We ran RPBE ΔSCF on r2SCAN+rVV10 geometries on a surface Ru atom (bonded to 6 Al and 4 Ru, and to Cl of the adsorbate; 0.1 Å above the adsorbate-free surface's top heavy atom; one of 2 alike) beside reacted SiCl2 (split into ClSi (on Al and Ru) and Cl (on Al and Ru)) on pristine RuAl(110) (adsorbate coverage of 1.00 per nm²) (remark: its lab check passed, but had no case like this; its calibration, in a metal, may not carry over; other products may be lower) and found that its Ru 3d5/2 core-level binding energy relative to EF (calibrated against one experimental peak) is 278.69 eV.

When wz-Al₀.₇₅Sc₀.₂₅N with a cation-site Y concentration of 16.7% ((0001) thin film under -2% biaxial strain, one quasirandom Al₂₈Sc₁₂Y₈N₄₈ supercell) is calculated with DFT-LDA (remark: the same calculation in r2SCAN+rVV10 missed its lab check), the ε∞ (E ⊥ c) is 5.68 and the optical dielectric constant along the c-axis is 5.87.

When an O atom (bonded to 2 In and 1 Ga; 3.24 Å from the defect) at an O vacancy (charge 0; the missing O was bonded to 2 In and 1 Zn; nearest metals In at 2.1 Å, In at 2.2 Å, Zn at 2.5 Å, Zn at 2.8 Å and Zn at 3.6 Å) in low-density non-crystalline InGaZnO₄ (mass density 4.75 g/cm³) is calculated with r2SCAN meta-GGA (remark: not checked against measurements; a learned potential made the glass; with the core hole its sign may differ), the initial-state chemical shift of the O 1s binding energy from its mean in the defect-free film is 0.08 eV and the initial-state O 1s core-level binding energy shift relative to the same atom in the defect-free structure is -0.38 eV.

We ran harmonic transition-state theory on rev-vdW-DF2 on acac loss from adsorbed SiClOC(CH₃)(CHC(CH₃)(O)), giving acac* + SiCl*, on Co/Si-terminated CoSi₂(110) (acac: acetylacetonate) (remark: this method missed its lab check on barriers) and found that its log10 of the rate constant of the forward reaction in s⁻¹ at 200 °C is 5.0, its log10 of the rate constant of the forward reaction in s⁻¹ at 300 °C is 6.4, its log10 of the rate constant of the forward reaction in s⁻¹ at 400 °C is 7.4 and its 300 °C reverse rate constant per site at unit coverages, log10(k/s⁻¹) is 4.4.

We ran harmonic transition-state theory on optB88-vdW//rev-vdW-DF2 on the splitting of surface-bound AlH₃(N(CH₃)₃) into surface-bound AlH₃ and N(CH₃)₃ fragments on the (110) face of tungsten (remark: the same calculation in rev-vdW-DF2 missed its lab check on barriers; the barrier may be too low, as DFT didn't follow the whole path; it probably has a faster way to split) and found that its log10 of the rate constant of the forward reaction in s⁻¹ at 200 °C is -1.2, its log10 of the rate constant of the forward reaction in s⁻¹ at 300 °C is 1.3, its log10 of the rate constant of the forward reaction in s⁻¹ at 400 °C is 3.1, its 300 °C reverse rate constant per site at unit coverages, log10(k/s⁻¹) is 4.5 and its log10 of the probability of reaction per surface impingement from the gas at 300 °C is 0.0.

When the reaction O-H* + Ru(tmm)(CO)3 → O-Ru(CO)3(tmm·H)* (Ru(tmm)(CO)3 = tricarbonyl(trimethylenemethane)ruthenium) at a full inhibitor layer of butanethiol (bound by BuSH + OH* → C4H9S* + H2O; 3.0 per nm²) on hydroxylated m-ZrO₂(1̄11), bridging OH coverage 4.5 nm⁻² (10 Pa gas pressure, 1.33 nm² cell) is calculated with transition-state theory on HSE06-D3(BJ)//r2SCAN+rVV10 (remark: not checked against measurements; other bonds change too; the product can fall back, so it assumes a further step that takes 1 s; with estimated vibrations), the log10 of the net rate per site in s⁻¹ at 150 °C, ignoring competing reactions is -14.0, the log10 of the net rate per site in s⁻¹ at 250 °C, ignoring competing reactions is -13.9 and the log10 of the net rate per site in s⁻¹ at 350 °C, ignoring competing reactions is -13.8.

When the aqueous cleavage of the Si-Ge bond of SiH(GeH3)F-GeH3 (a cluster model of SiGe) by F⁻ (3 further explicit waters, etchant at 1 mol/L, associative path) is calculated with r2SCAN-D4/SMD//B3LYP-D4 (remark: this method missed its lab check; no saddle was found, so a constrained structure stands in for it), the relative Gibbs energy of the third transition state (Si-O bond formation, 25 °C, separated reactants = 0) is 43.5 kJ mol⁻¹.

We ran ωB97X-D3(BJ) on gaseous PtBr2 (name: platinum dibromide) and found that its harmonic frequency ω_1 (of 4 modes, lowest first) is 46 cm-1, its harmonic frequency ω_2 (of 4 modes, lowest first) is 46 cm-1, its harmonic frequency ω_3 (of 4 modes, lowest first) is 259 cm-1 and its harmonic frequency ω_4 (of 4 modes, lowest first) is 317 cm-1.

We ran r2SCAN+SOC + Boltzmann transport with a constant mean free path on SrRu₂As₂ (space group I4/mmm) (r2SCAN-relaxed structure) (remark: the same calculation in r2SCAN missed its lab check; the mean Hall coefficient's sign depends on the scattering that is assumed) and found that its low-field Hall coefficient R0 for H ∥ a at T = 295 K is 4.78 ×10⁻¹⁰ m³/C, its normal Hall coefficient at 295 K in a weak magnetic field parallel to c (negative for n-type conduction) is -6.35 ×10⁻¹⁰ m³/C and its orientation-averaged normal Hall coefficient at 295 K (low field, negative for n-type conduction) is 1.07 ×10⁻¹⁰ m³/C.

We ran PBE0-D3(BJ) on gaseous Si(NSi2H6)(OMe)3 (NSi2H6: disilylamido) and found that its R(Si-N), central atom-ligand is 1.712 angstrom, its shortest centre–ligand Si–O bond length is 1.620 angstrom, its largest Si-O separation between central Si and a ligand O is 1.633 angstrom, its intrinsic atomic orbital partial charge on the central silicon is 1.75 e and its Bader charge of the central Si atom is 3.25 e.

When the reaction AlH2(acac)* → AlH(acac)* + H* on Ir(111) (acac: acetylacetonate) is calculated with harmonic transition-state theory on RPBE//rev-vdW-DF2 (remark: a bond is so stretched that an adsorbate may be little more than its pieces), the log10 of the rate constant of the forward reaction in s⁻¹ at 200 °C is 12.5, the log10 of the rate constant of the forward reaction in s⁻¹ at 300 °C is 12.6 and the log10 of the rate constant of the forward reaction in s⁻¹ at 400 °C is 12.7.

We ran transition-state theory on r2SCAN+rVV10 (no better than guessing on published processes) on the initial uptake of SiCl4 with no inhibitor on Si(110), with one H on each top Si atom versus amorphous SiO2 with 4.1 OH per nm² (under 10 Pa of precursor) (remark: this method missed its lab check on sticking probabilities; first steps on ideal surfaces, not a film's selectivity; one patch of a glass that a learned potential made; the limits are for a further step that takes 1 s or no time; the reference surface relaxed to a lower form; the slab has a lower form; this approach missed its lab check on selectivity) and found that its lower limit of log10 of the uptake rate on H-terminated Si(110) over that on SiO2 (400 °C) is -14.4, its lower limit of log10 of the uptake rate on H-terminated Si(110) over that on SiO2 (500 °C) is -12.4, its lower limit of log10 of the uptake rate on H-terminated Si(110) over that on SiO2 (600 °C) is -10.9, its upper limit of log10 of the uptake rate on H-terminated Si(110) over that on SiO2 (400 °C) is -8.1, its upper limit of log10 of the uptake rate on H-terminated Si(110) over that on SiO2 (500 °C) is -6.9 and its upper limit of log10 of the uptake rate on H-terminated Si(110) over that on SiO2 (600 °C) is -6.0.

We ran r2SCAN + harmonic transition-state theory on S diffusing interstitially in scandium trialuminide (space group Pm3̄m) (remark: not checked against measurements; most of the impurity would be trapped at vacancies, so a measured diffusivity would be lower) and found that its log10 of the diffusion coefficient in m²/s at 100 °C is -19.0, its log10 of the diffusion coefficient in m²/s at 400 °C is -13.7, its log10 of the diffusion coefficient in m²/s at 800 °C is -11.3, its activation energy for diffusion from the Arrhenius slope at 400 °C is 0.88 eV and its common logarithm of the diffusion frequency factor D₀ in m²/s at 400 °C is -7.1.

We ran optB88-vdW//rev-vdW-DF2 on dissociation of adsorbed SiF₂I into SiFI* and F* on Si-terminated Mo₃Si(110) (remark: the same calculation in rev-vdW-DF2 missed its lab check) and found that its Ea from the adsorbed reactant is 0.85 eV.

We ran PBEsol on HSE06 geometries on interstitial H (charge +1; 1.5 Å into the amorphous SiO2 from the interface; nearest its centre are H at 0.0 Å, O at 1.0 Å and O at 2.0 Å) in a stack of bilayer of a-Al₂O₃ on top of a-SiO₂ (remark: atoms' shifts narrowly missed their lab check; one small model of the interface; includes a wider rearrangement of the stack) and found that its initial-state shift in the 1s binding energy of one oxygen atom caused by the defect centered 1.0 Å away is 1.22 eV, its initial-state shift in the 1s binding energy of one oxygen atom caused by the defect centered 2.0 Å away is 0.73 eV, its initial-state shift in the 2p binding energy of one aluminum atom caused by the defect centered 2.3 Å away is 0.28 eV, its initial-state shift in the 2p binding energy of one aluminum atom caused by the defect centered 2.4 Å away is 0.59 eV, its initial-state shift in the 1s binding energy of one oxygen atom caused by the defect centered 2.7 Å away is 0.14 eV and its initial-state shift in the 1s binding energy of one oxygen atom caused by the defect centered 2.8 Å away is 0.01 eV.

We ran r2SCAN+rVV10 on the etch step *NH2 + *NH → *N + NH3(g) (NH3 forming from NH2 and a neighbouring NH; once the site has reacted with 3 HCl) on pristine β-Si₃N₄(0001) (1.50 nm² surface cell) (remark: not checked against measurements; the surface is metastable, as it has a lower form) and found that its energy change on desorption of the gaseous product is 2.12 eV.

When CO* on Si-terminated IrSi(011) (axis setting b < a < c) (surface cell area 1.57 nm²) is calculated with rev-vdW-DF2 (remark: the surface itself rearranges; a forced packing, past saturation), the Φ(θ = 14.0 nm⁻²) is 5.05 eV and the mean net charge per adsorbate from Bader analysis, coverage 14.0 per nm² is -0.33 e.

When the reaction Hf(NMe2)4 → Hf(NMe2)3* + NMe2* (Hf(NMe2)4 = tetrakis(dimethylamido)hafnium) at a full inhibitor layer of hexafluoroacetylacetone (enol) (bound by Hhfac → C5HO2F6* + ½ H2; 2.5 per nm²) on bare Ru(0001) (1.57 nm² cell, gas at 10 Pa) is calculated with transition-state theory on optB88-vdW//r2SCAN+rVV10 (remark: not checked against measurements; an unconfirmed saddle; the inhibitors move aside, over an unknown barrier; with estimated vibrations), the log10 of the rate constant from the adsorbed state in s⁻¹ at 250 °C is -10.0.

We ran DFT (PBEsol) on a rutile TiO₂ supercell (8 formula units) with 1 N and 1 F substituting for O atoms (lowest-energy configuration in the search, zero-stress geometry, symmetry Cm, a ≤ b along the parent rutile axes) (remark: the same calculation in r2SCAN+rVV10 missed its lab check; the cell is polar, so this may be a frozen ferroelectric's response; undoped rutile TiO2 comes out much too soft) and found that its ω_soft (E ∥ a) is 85 cm-1, its soft-mode frequency along the b axis is 85 cm-1, its ω_soft (E ∥ c) is 84 cm-1, its soft-mode dielectric strength normalised to the sum over all polar phonons (E ∥ a) is 0.11, its Δε_soft/ε_ion along b is 0.11 and its fractional soft-mode contribution to ε_ion along c is 0.67.

When an O atom (bonded to 2 In and 2 Zn; 3.56 Å from the defect) at interstitial H (charge +1; as a hydroxyl; nearest metals In at 2.6 Å, In at 2.6 Å, In at 2.7 Å, In at 3.2 Å and In at 3.5 Å) in amorphous In-Ga-Zn-O (In:Ga:Zn = 4:1:1) is calculated with r2SCAN meta-GGA (remark: not checked against measurements; a learned potential made the glass; the structure isn't a minimum in HSE06; without the cell's charged background, about 0.2 eV higher per unit of positive charge; with the core hole its sign may differ), the initial-state chemical shift of the O 1s binding energy from its mean in the defect-free film is 0.10 eV and the initial-state O 1s core-level binding energy shift relative to the same atom in the defect-free structure is -0.06 eV.

We ran r2SCAN+rVV10//rev-vdW-DF2 on CH₃C adsorbed on Ni/Si-terminated NiSi(111) (surface cell area 1.16 nm²) (remark: not checked against measurements; the surface itself rearranges; may be too high, as it was run without spin) and found that its average formation energy per adsorbate at a coverage of 6.9 nm⁻², relative to gas-phase CH₄ and H₂ is 1.96 eV, its average formation energy per adsorbate at a coverage of 8.6 nm⁻², relative to gas-phase CH₄ and H₂ is 2.19 eV, its average formation energy per adsorbate at a coverage of 9.5 nm⁻², relative to gas-phase CH₄ and H₂ is 2.30 eV and its average formation energy per adsorbate at a coverage of 10.4 nm⁻², relative to gas-phase CH₄ and H₂ is 2.44 eV.

We ran r2SCAN meta-GGA on the (-111) twin boundary in monoclinic HfO2 (remark: from thin grains and few k-points, so it can be tenths of an eV off; the two grains' band edges are offset, which narrows the gap) and found that its highest occupied eigenvalue relative to the bulk VBM is -0.01 eV and its lowest unoccupied state energy referenced to the bulk conduction-band minimum is 0.11 eV.

We ran r2SCAN meta-GGA on Ca-doped m-HfO₂ (P21/c), 3.12 cat% Ca, with 1.56% compensating O vacancies (epitaxially strained to the (111) plane of the polar phase at -1% biaxial strain, in its own lowest-energy orientation, single Hf₃₁CaO₆₃ SQS) (remark: not checked against measurements; the monoclinic phase is strongly distorted) and found that its εr^S (static, mean) is 22.2, its static relative permittivity perpendicular to the film, strain fixed, long axis ~55° and twofold axis ~55° from the normal, normal in its acute angle is 19.9, its mean optical dielectric constant is 4.48, its lowest principal clamped static permittivity ε^S is 15.0, its intermediate principal low-frequency dielectric constant at constant strain, ionic plus electronic is 21.3 and its highest principal static k value at fixed strain is 30.3.

We ran HSE06 hybrid DFT on N on P's site in zinc-blende AlP (space group F-43m) and found that its single stable charge state of the dopant is 0.00 e.

We ran ωB97X-D3(BJ) (ωB97X-V for some structures) on an intermediate formed when WOF₄ undergoes gas-phase ligand exchange with AlH₃ to yield WH(O)F₃ and AlH₂F (singlet spin state, old bonds retained alongside the new) and found that its entropy relative to the separated reactants at 298 K and 1 bar is -140.9 J/(mol K).

We ran r2SCAN+rVV10 on polar orthorhombic (Pca21) Hf0.5Zr0.5O2 ((101) film at +1% biaxial strain, one quasi-random Hf16Zr16O64 cell) (remark: not checked against measurements) and found that its unit-cell parameter a is 5.253 angstrom, its b-axis length is 5.090 angstrom and its unit-cell edge c is 5.067 angstrom.

We ran r2SCAN-D4//PBE0-D3(BJ) on the gas-phase reaction [VEt4]2 → 2 VEt4 (remark: not checked against measurements; a ground state's spin is unsure; a species has a lower, rearranged form; the dimer is a loose pair) and found that its 298 K dissociation enthalpy is 10.2 kJ mol⁻¹.

When an O atom (neighbours Ga at 1.89 Å (which has 5 O), In at 2.11 Å (4 O), In at 2.23 Å (6 O); 2.55 Å from the defect) at an O vacancy (charge +1; the missing O was bonded to 4 In; nearest metals In at 2.1 Å, In at 2.1 Å, In at 2.4 Å, In at 2.4 Å and Ga at 3.8 Å) in amorphous ternary oxide containing indium and gallium in a mole ratio of 2 to 1 is calculated with r2SCAN meta-GGA (remark: a learned potential made the glass; it may ionize in a larger cell), the integrated s spin density within the atom's PAW sphere is 0.007 electrons and the p-projected spin density integrated over the atomic PAW sphere is 0.053 electrons.

When an ordered monolayer of the phosphonic acid C12H11O3P (R-PO(OH)2 → RPO3H* + H*, R = biphenyl-4-yl, H* on a surface anion) on clean Cu₂O(111) (areal density 3.23 nm⁻², 1-molecule supercell) is calculated with optB88-vdW on rev-vdW-DF2 geometries (remark: not checked against measurements; a non-stoichiometric surface may be more stable; includes a rearrangement of the surface), the monolayer formation energy per molecule from the uncoated substrate and the vapor (negative values favorable) is -3.26 eV.

We ran rev-vdW-DF2 on Al(C₂H₅)F₂* dissociation to Al(C₂H₅)F* + F* on the NiAl(110) surface exposing both Al and Ni and found that its Al-F bond length in the transition state (breaking bond) is 2.45 angstrom, its imaginary frequency of the transition state (magnitude, rigid slab) is 81 cm-1, its net Bader charge on the adsorbate in the activated complex is -0.55 e and its ZPVE correction to the forward barrier height is -0.03 eV.

We ran transition-state theory with Eckart tunneling on ωB97M-V//ωB97X-D3(BJ) on the silyl-transfer reaction HfCl₄ + SiH₂Cl₂ → Hf(SiHCl₂)Cl₃ + HCl in the gas phase (remark: not checked against measurements) and found that its common logarithm of the limiting high-pressure reaction probability per collision at 100 °C is -32.3, its common logarithm of the limiting high-pressure reaction probability per collision at 200 °C is -26.5, its common logarithm of the limiting high-pressure reaction probability per collision at 300 °C is -22.7 and its common logarithm of the limiting high-pressure reaction probability per collision at 400 °C is -20.0.

We ran HSE06 hybrid DFT on an isolated H adatom on a free-standing β-As monolayer (remark: such sites, shapes and spins missed their lab check) and found that its height of the H atom above the outermost atomic plane (q = 0) is 1.28 angstrom, its Bader charge of H for the defect in charge state 0 is -0.25 e, its net magnetic moment from spin at q = -1 is 0.0 μB, its dNN(H–As), q = -1 is 1.56 angstrom, its height of the H atom above the outermost atomic plane (q = -1) is 1.21 angstrom and its Bader charge of H for the defect in charge state -1 is -0.29 e.